{"compound": "alpha-quartz SiO₂", "space_group": "#154", "system": "C–Al defect pair (CSi–AlSi), charge 0, spin 1/2, about C1 symmetry, nucleus: O with 2 Si at 1.61 to 1.62 Å, 2.53 Å from the atom with the most spin", "method": "r²SCAN on HSE06 geometries", "¹⁷O NQCC [MHz]": -4.66, "Voronoi spin population of the atom [electrons]": 0.056}
{"compound": "V_O with added N near the a-Al₂O₃/a-In₃GaZn₂O₈ interface", "system": "0.4 Å into the amorphous Al2O3 from interface 2", "method": "HSE", "remark": "one site in one model", "net spin moment of the cell at charge +2 [μB]": 1, "shortest interatomic distance from the N atom to a bonded neighbour, O, charge state +2 [Å]": 1.338, "Q(N) from IAO analysis, charge state +2 [e]": -0.32, "Hirshfeld spin on the main spin-bearing atom, N, q = +2 [μB]": 0.64}
{"compound": "gas-phase abstraction Ru(cymene)(tmm) + H → Ru(cyclo[C(C(CH3)2)CHCHC(CH3)CHCH])(tmm) + H2", "system": "cymene: p-cymene, tmm: trimethylenemethane", "method": "ωB97M-V//ωB97X-D3(BJ)", "remark": "this method missed its lab check on transition metals' reaction enthalpies", "enthalpy change from reactants to products at 298 K [kJ/mol]": -62.0, "molar Gibbs energy change on reaction at 100 °C and a pressure of 1 bar [kJ/mol]": -70.0, "molar Gibbs energy change on reaction at 200 °C and a pressure of 1 bar [kJ/mol]": -72.2, "molar Gibbs energy change on reaction at 300 °C and a pressure of 1 bar [kJ/mol]": -74.4, "molar Gibbs energy change on reaction at 400 °C and a pressure of 1 bar [kJ/mol]": -76.7}
{"compound": "clean W(110)", "system": "reaction Hf(NEtMe)4 → C12H31HfN4* + H* (by C-H scission; Hf(NEtMe)4 = tetrakis(ethylmethylamido)hafnium) at a full inhibitor layer of ethanol (bound by EtOH → C2H5O* + ½ H2; 6.7 per nm²), 1.48 nm² cell", "method": "r²SCAN+rVV10", "remark": "not checked against measurements; the inhibitors move aside, over an unknown barrier", "ΔE_rxn (separated reactants → adsorbed products) [eV]": 0.63}
{"compound": "F at the [11̄0]-tilt Σ11 (113) symmetric grain boundary in fcc Ir", "system": "substituting for Ir, 1.17 solute atoms per nm²", "method": "LAK + Landauer transport", "remark": "the same calculation in r2SCAN missed its lab check on pure metals' clean boundaries", "excess specific resistance relative to the clean boundary [fΩ m²]": 0.084, "specific resistance [fΩ m²]": 0.384, "average reflection probability R [%]": 43.4, "Landauer conductance per unit area [×10¹⁵ S/m²]": 1.133}
{"compound": "the reaction AlHCl* → AlH* + Cl* on Al-terminated θ-CuAl2(001)", "method": "optB88-vdW//rev-vdW-DF2", "remark": "the same calculation in rev-vdW-DF2 missed its lab check", "forward activation barrier from the adsorbed reactant [eV]": 0.47}
{"compound": "amorphous InGaZnO4 (cooled at 3 K/ps)", "system": "Ga atom (bonded to 5 O; 3.76 Å from the defect) at an O vacancy holding two H (charge 0; as two H on metals; the missing O was bonded to 2 In and 1 Ga; nearest metals Ga at 1.9 Å, In at 2.0 Å, In at 2.5 Å, Zn at 3.1 Å and Ga at 3.4 Å)", "method": "HSE06 on r²SCAN geometries", "remark": "such values missed their lab check; a learned potential made the glass", "⁷¹Ga quadrupole coupling C_Q (eQV_zz/h) [MHz]": 19.9}
{"compound": "pristine α-Al₂O₃(0001)", "system": "surface Al atom (bonded to 3 O, and to O of the adsorbate; 0.3 Å above the adsorbate-free surface's top heavy atom; one of 2 alike) beside intact adsorbed CoCp(CO)2, coverage 0.73 per nm²", "method": "r²SCAN ΔSCF on r²SCAN+rVV10 geometries", "remark": "its lab check passed, but had no case like this; its calibration, in a metal, may not carry over", "Al 2p3/2 BE (vs. E_vac of the adsorbate-free surface, one-point calibration to experiment) [eV]": 78.74}
{"compound": "bare Ru(0001)", "system": "Ru atom (bonded to 7 C, and to 2 Ru of the surface) of intact adsorbed tricarbonyl(1,3-cyclohexadiene)ruthenium, coverage 0.99 per nm²", "method": "r²SCAN ΔSCF on r²SCAN+rVV10 geometries", "remark": "not checked against measurements; at best metastable, as a reacted form is lower; less sure for a transition metal in a compound", "core-level Ru 3d5/2 binding-energy shift (relative to Ru bonded to 7 C in gaseous Ru(chd)(CO)3, after adding the adsorbate-free surface's work function) [eV]": -1.76, "initial-state part of the Ru 3d5/2 shift (relative to Ru bonded to 7 C in gaseous Ru(chd)(CO)3, after adding the adsorbate-free surface's work function) [eV]": 0.65, "final-state (screening) part of the Ru 3d5/2 shift (relative to Ru bonded to 7 C in gaseous Ru(chd)(CO)3, after adding the adsorbate-free surface's work function) [eV]": -2.41}
{"compound": "β-Si₃N₄", "system": "Ti-on-Si substitution (TiSi), charge -1, spin 1/2, about Cs symmetry", "method": "DD-PBE0 on HSE06 geometries", "summed spin population Σρ(N) [electrons]": 0.10, "summed spin population Σρ(Si) [electrons]": 0.06, "summed spin population Σρ(Ti) [electrons]": 0.84}
{"compound": "bare RuAl(110)", "system": "O atom (bonded to H and C, and to Ru of the surface) of intact adsorbed EtCOOH, coverage 1.00 per nm²", "method": "r²SCAN on r²SCAN+rVV10 geometries", "Bader atomic charge q(O) in the electronic ground state [e]": -1.14, "Bader charge on core-ionised O, counting the hole's positive charge [e]": -0.75, "core-hole-induced increase in the adsorbate's Bader electron count (overestimates CT)": 0.57}
{"compound": "gaseous AlH2(tBu)", "system": "name: (tert-butyl)dihydridoaluminium", "method": "CCSD(T)//ωB97X-D3(BJ)", "vertical ionisation energy (VIE) [eV]": 9.08, "IP_ad [eV]": 8.18}
{"compound": "In(OH)₂(H₂O)₄⁺ (aq)", "system": "octahedral, singlet", "method": "ωB97M-V/SMD//B3LYP-D4 with no outer waters", "net atomic charge of indium from intrinsic atomic orbitals [e]": 1.63, "mean q_IAO per H₂O ligand [e]": 0.15, "average OH ligand charge (IAO) [e]": -0.62, "net atomic charge of the most positive H from IAO population analysis [e]": 0.436}
{"compound": "Si(100)-(2×1), with one F on each dimer atom", "system": "one impact of a neutral 5 eV Cl atom, incident along the normal, on a line that passes 1.31 Å from Si 2.5 Å below the top and 0.63 Å from Si 3.9 Å below the top, slab at 0 K, depths below the host's highest atom, negative above it", "method": "r²SCAN molecular dynamics", "remark": "one trajectory, not a mean", "projectile depth in the 1.3 fs snapshot [Å]": -4.00, "projectile depth in the 13.2 fs snapshot [Å]": -3.37, "projectile depth in the 25.3 fs snapshot [Å]": -2.74, "projectile depth in the 37.6 fs snapshot [Å]": -2.11, "projectile depth in the 50.1 fs snapshot [Å]": -1.48, "projectile depth in the 62.2 fs snapshot [Å]": -0.85}
{"compound": "HfO₂", "space_group": "#14", "system": "baddeleyite structure, axes a < b < c, β = 100°, in tension along [100], other stresses relaxed", "method": "r²SCAN", "ρv² of the slowest elastic wave at 11.2% elongation [GPa]": 32.4}
{"compound": "CH₃CH₂CH₂CH₃* on Rh(211)", "method": "rev-vdW-DF2", "change in zero-point vibrational energy (ZPVE) upon adsorption [eV]": -0.07, "sum of net atomic Bader charges over the adsorbate [e]": 0.01, "work function change upon adsorption at one adsorbate per 1.07 nm² [eV]": -0.47, "highest unscaled harmonic adsorbate frequency ω_max [1/cm]": 3016}
{"compound": "Pt", "space_group": "#225", "system": "Bᵢ migration, at the highest saddle for diffusion in three dimensions, B next to 4 Pt", "method": "r²SCAN", "remark": "run without spin, though r2SCAN would give the crystal moments; rough, from a coarse k-mesh", "defect relaxation volume [Å³]": 12.7}
{"compound": "parallel-plate capacitor of wurtzite-type Al₀.₆₇Sc₀.₃₃N(0001) with both Pt(111) plates grounded", "system": "8 cation planes thick, ordered alloy with zigzag chains of the rarer cation, fcc Pt strained to fit the film, abrupt single-domain model, with 1/3 N removed for each outermost cation at its top interface, at the bottom electrode", "method": "spin-polarized r²SCAN+rVV10 on geometries relaxed without spin", "remark": "the same calculation in r2SCAN+rVV10 missed its lab check; includes any change in the interface's bonding", "ΔΦ_B for electrons (P away from electrode − P toward electrode) [eV]": -0.58}
{"compound": "second intermediate in the aqueous cleavage of the Si-C bond of SiF3-CH3 (a cluster model of a low-k organosilicate) by F⁻", "system": "4 further explicit waters, etchant at 1 mol/L, associative path; at this point: adduct", "method": "ωB97M-V/SMD//B3LYP-D4", "Si(central)–C(leaving) Wiberg index": 0.73, "charge of the central Si in Knizia's intrinsic atomic orbital scheme [e]": 1.89, "IAO charge q(C) of the leaving atom [e]": -0.93, "Si-O WBO (newly formed bond)": 0.33}
{"compound": "two-atom system of uncharged Mg and V in free space", "system": "lowest electronic state found, spin-unrestricted", "method": "scalar-relativistic r²SCAN", "⟨S²⟩ at 0.15 Å": 3.75, "⟨S²⟩ at 0.2 Å": 3.75, "⟨S²⟩ at 0.25 Å": 3.75, "⟨S²⟩ at 0.3 Å": 3.75, "⟨S²⟩ at 0.35 Å": 0.76, "⟨S²⟩ at 0.4 Å": 0.76}
{"compound": "Mo", "space_group": "Im-3m", "system": "step along [1-11] on the (110) surface, unreconstructed, one layer high, from the vicinal (4 3 -1) surface with terraces 8.9 Å wide, mean over the Mo atoms with 10 neighbours within 3.25 Å", "method": "GGA-PBEsol", "outward relaxation perpendicular to the vicinal surface relative to the bulk-terminated position [Å]": -0.09, "mean signed deviation of bond lengths from their bulk values [%]": -1.4, "centroid of the occupied d-projected DOS with respect to E_F [eV]": -2.36}
{"compound": "In-Ga-Zn oxide (amorphous, 3:1:1 metal atomic ratio)", "system": "O atom (bonded to 1 In and 3 Zn at 1.91 to 2.28 Å), defect-free, quenched sample 1", "method": "r²SCAN with semicore states", "remark": "such values missed their lab check; a learned potential made the glass; the sign means little, as η is near 1", "electric quadrupole coupling constant C_Q of the O-17 nucleus [MHz]": 2.82}
{"compound": "amorphous TiO₂ network", "system": "reaction Ti-O + NH3 → Ti-NH2 + H-O of one molecule with one Ti-O bond, at one 2.02 Å bond picked as typical, with the attacked Ti bonded to 6 O, and the leaving O to 3 Ti at angles of 109° and 129° to the bond", "method": "r²SCAN+rVV10", "remark": "a learned potential made the glass", "theoretical E_LUMO − E_HOMO at Γ for the starting cell without the molecule [eV]": 3.00, "theoretical reactant-state energy gap of the cell at the Gamma point (molecule alongside) [eV]": 2.94}
{"compound": "a-InZnO (In:Zn = 5:1)", "system": "O atom (bonded to 3 In; 3.23 Å from the defect) at an O vacancy (charge +2; the missing O was bonded to 3 In; nearest metals In at 2.0 Å, In at 2.3 Å, In at 2.7 Å, In at 3.2 Å and In at 3.3 Å)", "method": "r²SCAN", "remark": "not checked against measurements; a learned potential made the glass; without the cell's charged background, about 0.2 eV higher per unit of positive charge; with the core hole its sign may differ", "O 1s XPS binding energy shift (initial-state approximation) referenced to the mean of all O sites in the defect-free film [eV]": -0.17, "initial-state contribution to the O 1s binding energy shift, referenced to the same atom with no defect present [eV]": 0.13}
{"compound": "H abstraction from AlH(N(CH₃)₃)* by the Ni(111) surface giving Al(N(CH₃)₃)* + H*", "method": "r²SCAN+rVV10//rev-vdW-DF2", "remark": "this method puts whole depositions too far uphill", "Δ_rE for separately adsorbed species [eV]": -0.21}
{"compound": "zinc blende GaN with Sc on 37.5% of the cation sites", "system": "stress-free, one quasi-random Ga30Sc18N48 cell", "method": "r²SCAN+rVV10", "remark": "the same calculation in HSE06 missed its lab check", "theoretical band-gap energy (counting any defect levels) [eV]": 3.00}
{"compound": "aqueous cleavage of the Si-N bond of Si(NH2)2F-NHSiH3 (a cluster model of silicon nitride) by water (helped by NH4⁺)", "system": "3 further explicit waters, etchant at 1 mol/L, associative path", "method": "LC-ωPBE-D3(BJ)/SMD//B3LYP-D4", "remark": "this method missed its lab check; the change with temperature is unreliable; ωB97M-V's Si-N barriers are far below those from measured etch rates", "log10 of the Eyring rate constant per bond (s⁻¹) at 80 °C and 1 M etchant": 4.2}
{"compound": "baddeleyite (ZrO₂)", "system": "native O interstitial (Oᵢ), charge -1, spin 1/2, about C1 symmetry, nucleus: Zr with 8 O at 2.07 to 2.36 Å, 2.21 Å from the atom with the most spin", "method": "DD-PBE0 on HSE06 geometries", "remark": "this charge is never the stable one", "e²qQ/h (⁹¹Zr) [MHz]": 16.4, "Voronoi spin population of the atom [electrons]": -0.014}
{"compound": "a-InZnO (In:Zn = 1:5)", "system": "Zn atom (bonded to 4 O at 1.95 to 2.00 Å) (the higher in coupling of 2 such), defect-free, quenched sample 1", "method": "HSE06 on r²SCAN geometries", "remark": "such values missed their lab check; a learned potential made the glass", "C_Q(⁶⁷Zn) [MHz]": 14.4}
{"compound": "wurtzite ZnO with Be on 25% of the cation sites", "system": "(0001) film at +2% biaxial strain, one quasi-random Zn36Be12O48 cell", "method": "r²SCAN+rVV10", "remark": "not checked against measurements", "kt² [%]": 10.9}
{"compound": "the second transition state in the aqueous cleavage of the Ga-O bond of GaF2(H2O)-OGa(OH)2(H2O) (a cluster model of Ga2O3) by HF", "system": "3 further explicit waters, etchant at 1 mol/L, a path on which the metal first binds the new group; at this point: Ga-O breaks", "method": "B3LYP-D4/C-PCM", "Ga–O(leaving group) distance [Å]": 3.186, "imaginary frequency magnitude [1/cm]": 60}
{"compound": "gas-phase reaction BF3(NCMe) → BF3 + MeCN", "system": "NCMe: acetonitrile", "method": "ωB97M(2)//PBE0-D3(BJ)", "remark": "this method missed its lab check", "bond dissociation enthalpy (BDE) at 298 K [kJ/mol]": 27.6}